We ran r2SCAN on Cu4Zn4Ga (I4/mmm) and found that its volume is 12.8 Å³ per atom.
We ran r2SCAN on BeAm2Si2O7 (P-421m) and found that its volume is 12.6 Å³ per atom.
We ran r²SCAN+U on Mn2 O6 Pt1 (P321) and found that its volume is 9.7 Å³ per atom.
When NbNiGa (P-6m2) is calculated with r2SCAN, the volume is 14.2 Å³ per atom.
We ran r2SCAN on CrAg8 (I4/mmm) and found that its volume is 17.2 Å³ per atom.
When F5 O7 V6 (P1) is calculated with r²SCAN+U, the volume is 10.7 Å³ per atom.
When C12H12Cl2N2O4S (P-1) is calculated with r²SCAN+rVV10, the volume is 10.0 Å³ per atom.
We ran r2SCAN on Mg6 Pd1 Zn5 (P2/m) and found that its volume is 17.0 Å³ per atom.
When Br8 Hg2 K1 Rh1 (P-1) is calculated with r²SCAN+rVV10, the volume is 29.3 Å³ per atom.
When YCuGa (P63/mmc) is calculated with r2SCAN, the volume is 19.1 Å³ per atom.
We ran r²SCAN+rVV10 on K3Sc2UTe6 (C2/m) and found that its volume is 33.7 Å³ per atom.
We ran r²SCAN+rVV10 on C12H10AgN5O3 (P-1) and found that its volume is 9.7 Å³ per atom.